With DFT-r2SCAN, we obtain for Pd14CuAs (Amm2) a ħω_p of 3.12 eV, an RMS Fermi velocity of 2.16 ×10⁵ m/s, a ρ0 × λ of 12.5 ×10⁻¹⁶ Ω m², a minimum plasma frequency of 2.68 eV, a ħω_p (max) of 3.34 eV and an electrical resistivity times electron mean free path (ρ·λ) for transport along the best axis of 11.1 ×10⁻¹⁶ Ω m².
Calculations on Ta3V8In (P3m1) with DFT-r2SCAN yield a shortest V–V bond length of 2.47 Å, a minimum tantalum–vanadium bond distance d_min of 2.89 Å and a minimum vanadium–indium bond distance d_min of 2.97 Å.
Calculations on Nb6CrGa (Pm-3) with DFT-r2SCAN yield a principal EFG component Vzz at the Nb site of 12.9 ×10²¹ V/m², a Nb quadrupolar asymmetry parameter ηQ of 0.63, a magnitude of the Nb quadrupole coupling constant of 99.5 MHz, a position of the highest-frequency peak in the niobium NQR spectrum of 16.0 MHz, a principal EFG component Vzz at the Cr site of 0.00 ×10²¹ V/m² and a principal EFG component Vzz at the Ga site of 0.00 ×10²¹ V/m².
With DFT-r2SCAN, we obtain for Co6Ge2Si (Amm2) (remark: metallic, and in good metals electrons carry most of the heat) a κe at 300 K (Wiedemann–Franz, PBEsol) of 6.1 W/m·K, a K/G of 2.35, a longitudinal wave speed cL of 5.98 km s⁻¹, a shear sound velocity of 3.12 km s⁻¹, an average sound velocity of 3.49 km s⁻¹, a Debye temp. of 462 K and a theoretical minimum κL of 1.3 W/m·K.
With DFT-HSE06, we obtain for Ag9GaS6 (P1) a calculated minimum direct energy gap of 0.91 eV and a calculated Eg^SOC of 0.87 eV.
Calculations on Tl3Pu2TiS6 (C2/m) with DFT-r2SCAN yield a principal EFG component Vzz at the Ti site of 6.17 ×10²¹ V/m², a Ti quadrupolar asymmetry parameter ηQ of 0.31, a magnitude of the Ti quadrupole coupling constant of 36.8 MHz and a position of the highest-frequency peak in the titanium NQR spectrum of 7.81 MHz.
With r²SCAN+U, we obtain for CaLa2CrO6 (P-1) a magnitude of the La quadrupole coupling constant of 67.5 MHz, a position of the highest-frequency peak in the lanthanum NQR spectrum of 13.5 MHz, a principal EFG component Vzz at the Cr site of -8.85 ×10²¹ V/m², a Cr quadrupolar asymmetry parameter ηQ of 0.24, a magnitude of the Cr quadrupole coupling constant of 32.1 MHz and a position of the highest-frequency peak in the chromium NQR spectrum of 16.2 MHz.
With r²SCAN+U, we obtain for VHP2O7 (P2_1) a density of states effective mass for electrons of 10 m_0, an effective DOS Nc (T = 300 K) of 8.2e+20 cm^-3, an energy of the next same-spin conduction band above the lowest conduction band of 0.00 eV, a spin splitting between the conduction band edges of 1.27 eV, an effective hole mass of 6.3 m_0 and a hole density-of-states effective mass of 4.6 m_0.
Calculations on Ti7TaN8 (Fm-3m) with DFT-r2SCAN yield a minimum titanium–nitrogen bond distance d_min of 2.11 Å and a minimum tantalum–nitrogen bond distance d_min of 2.14 Å.
Calculations on BaPdPtZn (R3m) with DFT-r2SCAN yield a ħω_p (intraband, unscreened) of 4.63 eV, a smallest eigenvalue of the unscreened plasma frequency tensor of 2.94 eV, a lowest plasmon energy of 6.34 eV, a Q_LSP (−ε′/ε″) at 633 nm of 0.17, a solar absorptance αs (opaque) of 46 % and a fraction of daylight transmitted by a 10-nm-thick film of 43 %.
Calculations on Ca2AgAu4Si3 (P-4m2) with DFT-r2SCAN yield a ħω_p (intraband, unscreened) of 5.11 eV, a smallest eigenvalue of the unscreened plasma frequency tensor of 4.75 eV, a lowest plasmon energy of 12.60 eV, a Q_LSP (−ε′/ε″) at 633 nm of 0.43, a solar absorptance αs (opaque) of 38 % and a fraction of daylight transmitted by a 10-nm-thick film of 33 %.
Calculations on LaPdAgGe2 (I-4m2) with DFT-r2SCAN yield an absorptive part ε2 of the interband dielectric function averaged from 800 to 2500 nm of 18.
Calculations on TiPdAl5 (P4/mmm) with DFT-r2SCAN yield a R at λ = 450 nm of 45 %, a R at λ = 550 nm of 50 %, a R at λ = 633 nm of 50 % and a R at λ = 650 nm of 51 %.
With DFT-r2SCAN, we obtain for Ca4CuIn (C2/c) a ħω_p of 2.43 eV, an RMS Fermi velocity of 3.40 ×10⁵ m/s, a ρ0 × λ of 31.1 ×10⁻¹⁶ Ω m², a minimum plasma frequency of 2.37 eV, a ħω_p (max) of 2.56 eV and an electrical resistivity times electron mean free path (ρ·λ) for transport along the best axis of 28.6 ×10⁻¹⁶ Ω m².
With r²SCAN+U shifted to the HSE06 gap, we obtain for SrV6O11 (Cc) a n∞ of 2.70, an ion-clamped dielectric constant of 7.27, a n at 589 nm of 2.79, a long-wavelength birefringence of 0.274, a birefringence Δn at 589 nm of 0.922 and a direct-transition absorption onset at α = 1 × 10⁴ cm⁻¹ of 1.50 eV.
With DFT-r2SCAN, we obtain for Ca2Pd2Ge (Fdd2) a principal EFG component Vzz at the Ca site of -2.66 ×10²¹ V/m², a Ca quadrupolar asymmetry parameter ηQ of 0.76, a magnitude of the Ca quadrupole coupling constant of 2.63 MHz, a position of the highest-frequency peak in the calcium NQR spectrum of 0.529 MHz, a principal EFG component Vzz at the Ge site of -3.06 ×10²¹ V/m² and a Ge quadrupolar asymmetry parameter ηQ of 0.71.
Calculations on Rb3Tm2PuS6 (C2/m) with r²SCAN+rVV10 (remark: 4f levels left out) yield a calculated bandgap energy of 1.00 eV.
With r²SCAN+rVV10, we obtain for CsMgAuS2 (Cmme) an average atomic basin volume of cesium from Bader analysis of 36.0 Å³, an average atomic basin volume of magnesium from Bader analysis of 6.0 Å³, an average atomic basin volume of gold from Bader analysis of 26.4 Å³ and an average atomic basin volume of sulfur from Bader analysis of 32.0 Å³.
Calculations on ScFe4P12 (Im-3) with DFT-r2SCAN yield a L* value of 72, an a* (CIELAB colour) of -1, a yellowness (b*) of -1 and a CIE 1976 a,b chroma of 1.
Calculations on MgPtTaO6 (P42nm) with DFT-r2SCAN yield a ρλ figure of merit along the worst transport axis of 92.9 ×10⁻¹⁶ Ω m² and a transport spin polarisation of -97 %.
Calculations on LaAg2As2 (I4/mmm) with DFT-r2SCAN yield a real part of the dielectric function at 633 nm of 6.7 and an imaginary relative permittivity (2nk) at 633 nm of 13.
With DFT-r2SCAN, we obtain for Zr5Ga2Sb2 (Cmce) an interband ε2 at 0.5 eV of 42, an interband ε2 at 0.75 eV of 30, an interband ε2 at 1 eV of 25, an interband ε2 at 1.25 eV of 25, an interband ε2 at 1.5 eV of 21 and an interband ε2 at 2 eV of 15.
Calculations on Ba2Y2O5 (C2/m) with DFT-r2SCAN yield a shear modulus of 44.1 GPa, a Young's modulus of elasticity of 116 GPa, a lateral contraction ratio ν of 0.32, a theoretical density of 5.66 g/cm3, an incompressibility K of 106 GPa and a universal anisotropy index A^U of 0.88.
With r²SCAN+rVV10, we obtain for PdBr3 (C2/c) a valence-band separation Ev1 − Ev2 of 0.00 eV.